r²SCAN predicts that CmSi2 (space group I41/amd) has a real part of the dielectric function at 633 nm of -5.5 and an ε″(633 nm) of 18.

r²SCAN predicts that Pd<sub>2</sub>Cu<sub>3</sub>Au (space group Cmmm, orthorhombic) has a real part of the dielectric function at 633 nm of -10 and an ε″(633 nm) of 18.

r²SCAN predicts that La<sub>2</sub>MgRh<sub>3</sub>As<sub>4</sub> (space group P-4m2, tetragonal) has a real part of the dielectric function at 633 nm of 3.2 and an ε″(633 nm) of 11.

r2SCAN+rVV10 predicts that La8AsP3Te4 (space group R-3m) has a real part of the dielectric function at 633 nm of 6.6 and an ε″(633 nm) of 1.5.

r²SCAN gives Y<sub>3</sub>ScIn<sub>12</sub> (space group P4/mmm, tetragonal) a real part of the dielectric function at 633 nm of -18 and an ε″(633 nm) of 31.

r²SCAN gives Ca<sub>3</sub>Y<sub>3</sub>Sn<sub>4</sub> (space group Amm2, orthorhombic) a real part of the dielectric function at 633 nm of 6.5 and an ε″(633 nm) of 17.

r²SCAN gives Au2ZnGa (space group P4/mmm) a real part of the dielectric function at 633 nm of -23 and an ε″(633 nm) of 18.

r²SCAN gives Ca<sub>3</sub>LaPd<sub>2</sub> (space group Pmc2<sub>1</sub>, orthorhombic) a real part of the dielectric function at 633 nm of -8.0 and an ε″(633 nm) of 9.5.

r²SCAN gives Sc<sub>6</sub>AsS<sub>4</sub> (space group Cmcm, orthorhombic) a real part of the dielectric function at 633 nm of -5.4 and an ε″(633 nm) of 9.1.

r²SCAN gives LiRhP (space group P4/nmm, tetragonal) a real part of the dielectric function at 633 nm of 7.1 and an ε″(633 nm) of 6.9.

r²SCAN gives CaNi<sub>2</sub>B<sub>2</sub> (space group C2/c, monoclinic) a real part of the dielectric function at 633 nm of -0.73 and an ε″(633 nm) of 15.

r²SCAN predicts that In2Sn7 (space group P-31m) has a real part of the dielectric function at 633 nm of -40 and an ε″(633 nm) of 27.

r²SCAN predicts that Al8Fe4U (space group #139) has a real part of the dielectric function at 633 nm of -0.23 and an ε″(633 nm) of 24.

r²SCAN gives B2 MgTl a real part of the dielectric function at 633 nm of -16 and an ε″(633 nm) of 2.5.

r²SCAN predicts that Y6ZnS4 (space group Cmcm) has a real part of the dielectric function at 633 nm of -6.6 and an ε″(633 nm) of 10.

r²SCAN predicts that Zr<sub>3</sub>Rh<sub>4</sub>Cu (space group Pmmm, orthorhombic) has a real part of the dielectric function at 633 nm of 9.3 and an ε″(633 nm) of 23.

r²SCAN predicts that Sc<sub>6</sub>AsTe<sub>3</sub>S<sub>2</sub> (space group C2/m, monoclinic) has a real part of the dielectric function at 633 nm of 1.0 and an ε″(633 nm) of 12.

r²SCAN gives Hf<sub>3</sub>Rh<sub>5</sub> (space group Pbam, orthorhombic) a real part of the dielectric function at 633 nm of 3.5 and an ε″(633 nm) of 26.

r²SCAN gives Y<sub>3</sub>Rh<sub>2</sub>PtIn<sub>3</sub> (space group P-62m, hexagonal) a real part of the dielectric function at 633 nm of 1.6 and an ε″(633 nm) of 12.

r²SCAN gives Sc<sub>2</sub>Ru<sub>3</sub>Si<sub>4</sub> (space group C2/c, monoclinic) a real part of the dielectric function at 633 nm of 17 and an ε″(633 nm) of 21.

r²SCAN gives TaPd<sub>8</sub>Al<sub>2</sub> (space group Immm, orthorhombic) a real part of the dielectric function at 633 nm of 4.1 and an ε″(633 nm) of 28.

r²SCAN gives V<sub>2</sub>Fe<sub>3</sub>Rh<sub>3</sub> (space group Pmmm, orthorhombic) a real part of the dielectric function at 633 nm of 8.7 and an ε″(633 nm) of 43.

r2SCAN+rVV10 gives Ba<sub>2</sub>InBiSb (space group P2<sub>1</sub>/m, monoclinic) a real part of the dielectric function at 633 nm of 9.6 and an ε″(633 nm) of 10.

r²SCAN predicts that Y<sub>8</sub>BSe<sub>4</sub>S<sub>3</sub> (space group R-3m, rhombohedral) has a real part of the dielectric function at 633 nm of -2.4 and an ε″(633 nm) of 6.0.

r²SCAN predicts that Pd12AuIn3 (space group P4/mmm) has a real part of the dielectric function at 633 nm of -7.7 and an ε″(633 nm) of 18.

r²SCAN predicts that SrPd<sub>3</sub>Ag<sub>9</sub> (space group C2/m, monoclinic) has a real part of the dielectric function at 633 nm of -7.9 and an ε″(633 nm) of 9.1.

r²SCAN predicts that CaMg<sub>11</sub>Rh (space group C2/m, monoclinic) has a real part of the dielectric function at 633 nm of -16 and an ε″(633 nm) of 15.

r²SCAN gives Y<sub>3</sub>RuZn<sub>8</sub> (space group R3m, rhombohedral) a real part of the dielectric function at 633 nm of -2.5 and an ε″(633 nm) of 20.

r²SCAN predicts that TaW14Mo (space group Cmmm) has a real part of the dielectric function at 633 nm of 2.5 and an ε″(633 nm) of 26.

r²SCAN predicts that RhGaSb (space group F-43m) has a real part of the dielectric function at 633 nm of -0.35 and an ε″(633 nm) of 14.

r²SCAN gives Hf<sub>4</sub>Rh<sub>7</sub>Si<sub>6</sub> (space group Im-3m, cubic) a real part of the dielectric function at 633 nm of 12 and an ε″(633 nm) of 34.

r²SCAN predicts that Ca<sub>3</sub>Au<sub>3</sub>Zn<sub>2</sub> (space group Cmcm, orthorhombic) has a real part of the dielectric function at 633 nm of -12 and an ε″(633 nm) of 13.